Calculated properties

According to DFT-r2SCAN, the point defect Feᵢ in diamond (carbon) has a shortest Fe–C bond length, q = +2 of 1.75 Å, a shortest Fe–C bond length, q = +1 of 1.74 Å, a shortest Fe–C bond length, q = 0 of 1.72 Å, a shortest Fe–C bond length, q = -1 of 1.69 Å and a shortest Fe–C bond length, q = -2 of 1.67 Å.
At the DD-RSH-CAM level, the point defect Fe_C in 4H-silicon carbide (2a site, CN = 4 (Si), d_avg = 1.89 Å) shows a shortest Fe–C bond length, q = +3 of 2.10 Å, an off-center displacement of Fe (charge state +3) of 1.39 Å, a shortest Fe–Si bond length, q = +2 of 2.19 Å, an off-center displacement of Fe (charge state +2) of 0.98 Å, a shortest Fe–Si bond length, q = +1 of 2.12 Å and an off-center displacement of Fe (charge state +1) of 1.02 Å.